Calculated properties

[HSE06 + SOC] Ru4Al3B2 (P4/mmm, no. 123), holes: Seebeck coefficient α for a doping density of 1e+18/cm³ at 300 K = -1 μV/K, Seebeck coefficient α for a doping density of 1e+19/cm³ at 300 K = -1 μV/K, Seebeck coefficient α for a doping density of 1e+20/cm³ at 300 K = -1 μV/K, Seebeck coefficient α for a doping density of 1e+21/cm³ at 300 K = 0 μV/K
[r²SCAN + SOC] La4N2Te2S (C2/m, no. 12), conduction-band electrons (remark: The undoped crystal's own electrons and holes change the coefficient by 10 μV/K or more up to 10¹⁹ per cm³ at 900 K, and the second set's often at heavier doping and lower temperature too. Those values hang on the gap, and on giving electrons and holes the same relaxation time. r2SCAN usually makes a gap too narrow. HSE06 gives these bands a gap of 1.10 eV): Seebeck coefficient α for a doping density of 1e+18/cm³ at 300 K = -541 μV/K, Seebeck coefficient α for a doping density of 1e+19/cm³ at 300 K = -344 μV/K, Seebeck coefficient α for a doping density of 1e+20/cm³ at 300 K = -157 μV/K, Seebeck coefficient α for a doping density of 1e+21/cm³ at 300 K = -29 μV/K
[r²SCAN + SOC] CaTaNbO6 (P-31c, no. 163), holes: Seebeck coefficient α for a doping density of 1e+18/cm³ at 300 K = 751 μV/K, Seebeck coefficient α for a doping density of 1e+19/cm³ at 300 K = 553 μV/K, Seebeck coefficient α for a doping density of 1e+20/cm³ at 300 K = 355 μV/K, Seebeck coefficient α for a doping density of 1e+21/cm³ at 300 K = 164 μV/K
[HSE06 + SOC] Mg5ZnO6 (C2/m, no. 12), conduction-band electrons: Seebeck coefficient α for a doping density of 1e+18/cm³ at 300 K = -357 μV/K, Seebeck coefficient α for a doping density of 1e+19/cm³ at 300 K = -171 μV/K, Seebeck coefficient α for a doping density of 1e+20/cm³ at 300 K = -49 μV/K
[r²SCAN + SOC] YBi2O4Cl (P4/mmm, no. 123), conduction-band electrons: Seebeck coefficient α for a doping density of 1e+18/cm³ at 300 K = -350 μV/K, Seebeck coefficient α for a doping density of 1e+19/cm³ at 300 K = -166 μV/K, Seebeck coefficient α for a doping density of 1e+20/cm³ at 300 K = -48 μV/K
[HSE06 + SOC] K2PdAs2 (Cmcm, no. 63), holes: Seebeck coefficient α for a doping density of 1e+18/cm³ at 300 K = 675 μV/K, Seebeck coefficient α for a doping density of 1e+19/cm³ at 300 K = 477 μV/K, Seebeck coefficient α for a doping density of 1e+20/cm³ at 300 K = 280 μV/K, Seebeck coefficient α for a doping density of 1e+21/cm³ at 300 K = 91 μV/K
[r²SCAN + SOC] RbNaLi6Si2O8 (C2/m, no. 12), conduction-band electrons: Seebeck coefficient α for a doping density of 1e+18/cm³ at 300 K = -414 μV/K, Seebeck coefficient α for a doping density of 1e+19/cm³ at 300 K = -222 μV/K, Seebeck coefficient α for a doping density of 1e+20/cm³ at 300 K = -73 μV/K
[r²SCAN + SOC] La2AgGaS5 (Cmc2_1, no. 36), holes (remark: The undoped crystal's own electrons and holes change the coefficient by 10 μV/K or more up to 10¹⁸ per cm³ at 900 K, and the second set's often at heavier doping and lower temperature too. Those values hang on the gap, and on giving electrons and holes the same relaxation time. r2SCAN usually makes a gap too narrow. HSE06 gives these bands a gap of 2.11 eV): Seebeck coefficient α for a doping density of 1e+18/cm³ at 300 K = 710 μV/K, Seebeck coefficient α for a doping density of 1e+19/cm³ at 300 K = 512 μV/K, Seebeck coefficient α for a doping density of 1e+20/cm³ at 300 K = 317 μV/K, Seebeck coefficient α for a doping density of 1e+21/cm³ at 300 K = 139 μV/K
[r²SCAN + SOC] Li6MoN4 (P4_2/nmc, no. 137), holes: Seebeck coefficient α for a doping density of 1e+18/cm³ at 300 K = 609 μV/K, Seebeck coefficient α for a doping density of 1e+19/cm³ at 300 K = 412 μV/K, Seebeck coefficient α for a doping density of 1e+20/cm³ at 300 K = 226 μV/K, Seebeck coefficient α for a doping density of 1e+21/cm³ at 300 K = 107 μV/K
[r²SCAN + SOC] WMo3Te2Se6 (P3m1, no. 156), conduction-band electrons (remark: The undoped crystal's own electrons and holes change the coefficient by 10 μV/K or more up to 10¹⁸ per cm³ at 600 K and up to 10¹⁹ at 900 K, and the second set's often at heavier doping and lower temperature too. Those values hang on the gap, and on giving electrons and holes the same relaxation time. r2SCAN usually makes a gap too narrow. HSE06 gives these bands a gap of 0.83 eV): Seebeck coefficient α for a doping density of 1e+18/cm³ at 300 K = -541 μV/K, Seebeck coefficient α for a doping density of 1e+19/cm³ at 300 K = -344 μV/K, Seebeck coefficient α for a doping density of 1e+20/cm³ at 300 K = -155 μV/K, Seebeck coefficient α for a doping density of 1e+21/cm³ at 300 K = -58 μV/K
[HSE06 + SOC] BaBiO2(NO3) (Cm, no. 8), holes: Seebeck coefficient α for a doping density of 1e+18/cm³ at 300 K = 608 μV/K, Seebeck coefficient α for a doping density of 1e+19/cm³ at 300 K = 411 μV/K, Seebeck coefficient α for a doping density of 1e+20/cm³ at 300 K = 220 μV/K, Seebeck coefficient α for a doping density of 1e+21/cm³ at 300 K = 73 μV/K
[HSE06 + SOC] Sr2SiSe2S2 (P21/m), holes: Seebeck coefficient α for a doping density of 1e+18/cm³ at 300 K = 595 μV/K, Seebeck coefficient α for a doping density of 1e+19/cm³ at 300 K = 397 μV/K, Seebeck coefficient α for a doping density of 1e+20/cm³ at 300 K = 202 μV/K, Seebeck coefficient α for a doping density of 1e+21/cm³ at 300 K = 49 μV/K
[HSE06 + SOC] CdI2-type MgI2 (P-3m1), electrons: Seebeck coefficient α for a doping density of 1e+18/cm³ at 300 K = -577 μV/K, Seebeck coefficient α for a doping density of 1e+19/cm³ at 300 K = -380 μV/K, Seebeck coefficient α for a doping density of 1e+20/cm³ at 300 K = -192 μV/K, Seebeck coefficient α for a doping density of 1e+21/cm³ at 300 K = -52 μV/K
[HSE06 + SOC] RhV3O9 (C2/c, no. 15), holes: Seebeck coefficient α for a doping density of 1e+18/cm³ at 300 K = 718 μV/K, Seebeck coefficient α for a doping density of 1e+19/cm³ at 300 K = 519 μV/K, Seebeck coefficient α for a doping density of 1e+20/cm³ at 300 K = 321 μV/K, Seebeck coefficient α for a doping density of 1e+21/cm³ at 300 K = 123 μV/K
[HSE06 + SOC] CsTaB2O6 (Pmn21), holes: Seebeck coefficient α for a doping density of 1e+18/cm³ at 300 K = 726 μV/K, Seebeck coefficient α for a doping density of 1e+19/cm³ at 300 K = 528 μV/K, Seebeck coefficient α for a doping density of 1e+20/cm³ at 300 K = 331 μV/K, Seebeck coefficient α for a doping density of 1e+21/cm³ at 300 K = 141 μV/K
[r²SCAN + SOC] HfTi2N4 (Cmcm), holes (remark: The undoped crystal's own electrons and holes change the coefficient by 10 μV/K or more up to 10²¹ per cm³ at 300 K, up to 10²¹ at 600 K and up to 10²¹ at 900 K, and the second set's often at heavier doping and lower temperature too. Those values hang on the overlap, and on giving electrons and holes the same relaxation time. r2SCAN can close a real gap. HSE06 gives these bands no gap): Seebeck coefficient α for a doping density of 1e+18/cm³ at 300 K = 2 μV/K, Seebeck coefficient α for a doping density of 1e+19/cm³ at 300 K = 2 μV/K, Seebeck coefficient α for a doping density of 1e+20/cm³ at 300 K = 3 μV/K, Seebeck coefficient α for a doping density of 1e+21/cm³ at 300 K = 15 μV/K
[HSE06 + SOC] Ba8HfTi7O24 (I4mm, no. 107), holes: Seebeck coefficient α for a doping density of 1e+18/cm³ at 300 K = 637 μV/K, Seebeck coefficient α for a doping density of 1e+19/cm³ at 300 K = 440 μV/K, Seebeck coefficient α for a doping density of 1e+20/cm³ at 300 K = 246 μV/K, Seebeck coefficient α for a doping density of 1e+21/cm³ at 300 K = 76 μV/K
[HSE06 + SOC] Sr4MgSi2N6 (Fddd, no. 70), conduction-band electrons: Seebeck coefficient α for a doping density of 1e+18/cm³ at 300 K = -365 μV/K, Seebeck coefficient α for a doping density of 1e+19/cm³ at 300 K = -179 μV/K, Seebeck coefficient α for a doping density of 1e+20/cm³ at 300 K = -53 μV/K, Seebeck coefficient α for a doping density of 1e+21/cm³ at 300 K = -36 μV/K
[DFT-HSE06] TlTmSe2 (R-3m, no. 166), holes: Seebeck coefficient α for a doping density of 1e+18/cm³ at 300 K = 334 μV/K, Seebeck coefficient α for a doping density of 1e+19/cm³ at 300 K = 153 μV/K, Seebeck coefficient α for a doping density of 1e+20/cm³ at 300 K = 43 μV/K
[r²SCAN + SOC] Be2SnGeP4 (I-4, no. 82), holes: Seebeck coefficient α for a doping density of 1e+18/cm³ at 300 K = 456 μV/K, Seebeck coefficient α for a doping density of 1e+19/cm³ at 300 K = 269 μV/K, Seebeck coefficient α for a doping density of 1e+20/cm³ at 300 K = 120 μV/K, Seebeck coefficient α for a doping density of 1e+21/cm³ at 300 K = 41 μV/K
[HSE06 + SOC] MgBeSn2P4 (I-4), electrons: Seebeck coefficient α for a doping density of 1e+18/cm³ at 300 K = -421 μV/K, Seebeck coefficient α for a doping density of 1e+19/cm³ at 300 K = -237 μV/K, Seebeck coefficient α for a doping density of 1e+20/cm³ at 300 K = -122 μV/K, Seebeck coefficient α for a doping density of 1e+21/cm³ at 300 K = -56 μV/K
[r²SCAN + SOC] C16H16I2O14Zn2 (C2, no. 5), holes (remark: The holes are so heavy that they may hop rather than move in bands, which the calculation assumes): Seebeck coefficient α for a doping density of 1e+18/cm³ at 300 K = 671 μV/K, Seebeck coefficient α for a doping density of 1e+19/cm³ at 300 K = 473 μV/K, Seebeck coefficient α for a doping density of 1e+20/cm³ at 300 K = 274 μV/K, Seebeck coefficient α for a doping density of 1e+21/cm³ at 300 K = 66 μV/K
[r²SCAN + SOC] Zn2P2Se6 (R-3, no. 148), conduction-band electrons: Seebeck coefficient α for a doping density of 1e+18/cm³ at 300 K = -317 μV/K, Seebeck coefficient α for a doping density of 1e+19/cm³ at 300 K = -139 μV/K, Seebeck coefficient α for a doping density of 1e+20/cm³ at 300 K = -41 μV/K, Seebeck coefficient α for a doping density of 1e+21/cm³ at 300 K = -46 μV/K
[r²SCAN + SOC] LaAuO3 (Pbcm, no. 57), conduction-band electrons: Seebeck coefficient α for a doping density of 1e+18/cm³ at 300 K = -684 μV/K, Seebeck coefficient α for a doping density of 1e+19/cm³ at 300 K = -486 μV/K, Seebeck coefficient α for a doping density of 1e+20/cm³ at 300 K = -288 μV/K, Seebeck coefficient α for a doping density of 1e+21/cm³ at 300 K = -96 μV/K
[HSE06 + SOC] BaAg2SnSe2S2 (C2, no. 5), holes: Seebeck coefficient α for a doping density of 1e+18/cm³ at 300 K = 383 μV/K, Seebeck coefficient α for a doping density of 1e+19/cm³ at 300 K = 195 μV/K, Seebeck coefficient α for a doping density of 1e+20/cm³ at 300 K = 60 μV/K
[r²SCAN + SOC] CaAu2F8 (I422, no. 97), conduction-band electrons: Seebeck coefficient α for a doping density of 1e+18/cm³ at 300 K = -697 μV/K, Seebeck coefficient α for a doping density of 1e+19/cm³ at 300 K = -499 μV/K, Seebeck coefficient α for a doping density of 1e+20/cm³ at 300 K = -303 μV/K, Seebeck coefficient α for a doping density of 1e+21/cm³ at 300 K = -130 μV/K
[r²SCAN + SOC] Sr4V2O9 (P-3c1, no. 165), holes (remark: The holes are so heavy that they may hop rather than move in bands, which the calculation assumes): Seebeck coefficient α for a doping density of 1e+18/cm³ at 300 K = 823 μV/K, Seebeck coefficient α for a doping density of 1e+19/cm³ at 300 K = 625 μV/K, Seebeck coefficient α for a doping density of 1e+20/cm³ at 300 K = 426 μV/K, Seebeck coefficient α for a doping density of 1e+21/cm³ at 300 K = 223 μV/K
[r²SCAN + SOC] MgZnSnF6 (P312), electrons: Seebeck coefficient α for a doping density of 1e+18/cm³ at 300 K = -436 μV/K, Seebeck coefficient α for a doping density of 1e+19/cm³ at 300 K = -242 μV/K, Seebeck coefficient α for a doping density of 1e+20/cm³ at 300 K = -85 μV/K, Seebeck coefficient α for a doping density of 1e+21/cm³ at 300 K = -54 μV/K
[HSE06 + SOC] Cu3PO4 (P-3m1, no. 164), holes: Seebeck coefficient α for a doping density of 1e+18/cm³ at 300 K = 758 μV/K, Seebeck coefficient α for a doping density of 1e+19/cm³ at 300 K = 560 μV/K, Seebeck coefficient α for a doping density of 1e+20/cm³ at 300 K = 363 μV/K, Seebeck coefficient α for a doping density of 1e+21/cm³ at 300 K = 179 μV/K
[HSE06 + SOC] Sr2Pd3P3 (Immm, no. 71), holes: Seebeck coefficient α for a doping density of 1e+18/cm³ at 300 K = 0 μV/K, Seebeck coefficient α for a doping density of 1e+19/cm³ at 300 K = 0 μV/K, Seebeck coefficient α for a doping density of 1e+20/cm³ at 300 K = -1 μV/K, Seebeck coefficient α for a doping density of 1e+21/cm³ at 300 K = -4 μV/K
[HSE06 + SOC] Ca4Nb2O9 (P2_1/c, no. 14), holes (remark: The holes are so heavy that they may hop rather than move in bands, which the calculation assumes): Seebeck coefficient α for a doping density of 1e+18/cm³ at 300 K = 737 μV/K, Seebeck coefficient α for a doping density of 1e+19/cm³ at 300 K = 539 μV/K, Seebeck coefficient α for a doping density of 1e+20/cm³ at 300 K = 341 μV/K, Seebeck coefficient α for a doping density of 1e+21/cm³ at 300 K = 148 μV/K
[HSE06 + SOC] Zn2OSe (I-42d), electrons: Seebeck coefficient α for a doping density of 1e+18/cm³ at 300 K = -259 μV/K, Seebeck coefficient α for a doping density of 1e+19/cm³ at 300 K = -97 μV/K, Seebeck coefficient α for a doping density of 1e+20/cm³ at 300 K = -25 μV/K